NaLiO₂ (space group P6₃/mmc, hexagonal) by PBE0 -> E_g (PBE0) 4.47 eV
NaPaKr2Cl6 (space group Fm-3m) by PBE0 -> E_g (PBE0) 4.99 eV
Li2Ca(O2)2 (space group Pnnm) by PBE0 -> E_g (PBE0) 4.74 eV
hexagonal yttrium oxysulphide by PBE0 -> E_g (PBE0) 4.87 eV [experiment: band gap = 4.7 eV]